DFT results

1. InAs, (110)-oriented film, about 9 Å thick: HSE06@PBE electron affinity χ 3.85 eV
2. PbS, freestanding sheet: PBE (remark: doubtful) electron affinity χ 4.79 eV
3. (10$\bar{1}$0) ScGaN$_{2}$ surface (R$\bar{3}$m), 5.4 Å film: optB88-vdW electron affinity χ 2.93 eV
4. (11$\bar{2}$0) Ga$_{2}$AlPAs$_{2}$ surface (P3m1), 4.0 Å film: SCAN electron affinity χ 3.66 eV
5. (11$\bar{2}$0) HgZnTe$_{2}$ surface (R3m), 11.1 Å film: WC electron affinity χ 4.12 eV
6. (110) Ba$_{2}$Te$_{3}$ surface (I4$_{1}$md), 7.0 Å film: PBE electron affinity χ 3.43 eV
7. (110) HP3-SiS$_{2}$ surface, 7.6 Å film: PBE+D3 electron affinity χ 4.44 eV
8. (010) LiCoF$_{4}$ surface (P2$_{1}$/c), 9.6 Å film: r2SCAN+rVV10 (remark: not the ground state) electron affinity χ 7.50 eV
9. TiSn$_{2}$S$_{6}$ (C2/m), freestanding sheet, 2 layers: r2SCAN+D3(BJ) electron affinity χ 5.89 eV
10. (11$\bar{2}$0) Cs$_{2}$PtC$_{2}$ surface (P$\bar{3}$m1), 11.2 Å film: PBE electron affinity χ 1.15 eV
11. BiSb$_{3}$Se$_{2}$Te$_{4}$ (Pm), freestanding sheet, 2 layers: rev-vdW-DF2 (remark: doubtful) electron affinity χ 3.34 eV
12. (11$\bar{2}$0) CuInPI surface (R3m), 6.2 Å film: PBEsol electron affinity χ 4.10 eV